First-principles data

formula; case; functional; remark; result
α-cristobalite SiO2(101) surface with 4.9 single silanol groups per nm²; "C atom (in C7H17HfN2O2; bonded to 3 H and C; one of 2 alike) of the adsorbed product of the step O-Hf(NEtMe)3* + HCOOH → O-Hf(NEtMe)2(O2CH)* + HNEtMe (earlier: Hf(NEtMe)4 binds at O-H and loses NEtMe as HNEtMe), surface coverage 0.61 nm⁻²"; PBEsol ΔSCF on r²SCAN+rVV10 geometries; "not checked against measurements; the product may have lower forms"; shift in C 1s binding energy from that of C bonded to 3 H and another C in tetrakis(ethylmethylamino)hafnium vapour -0.28 eV
clean m-HfO2(-111); "C atom (in C4H12HfN2; bonded to 3 H and N; one of 4 alike) of the adsorbed product of the step Hf(NMe2)3* → Hf(NMe2)2* + NMe2* (earlier: Hf(NMe2)4 dissociates at its bond to NMe2), surface coverage 0.76 nm⁻²"; r²SCAN ΔSCF on r²SCAN+rVV10 geometries; "not checked against measurements; the product may have lower forms"; "C 1s binding-energy shift relative to gas-phase Hf(NMe2)4 (C bonded to 3 H and N), averaged over 8 atoms of this kind -0.62 eV; initial-state component of the C 1s core-level shift (CLS) with respect to C bonded to 3 H and N in the free Hf(NMe2)4 molecule, averaged over the 8 such atoms 0.55 eV; ΔEFS for C 1s relative to C bonded to 3 H and N in gaseous Hf(NMe2)4, mean of 8 such atoms -1.17 eV"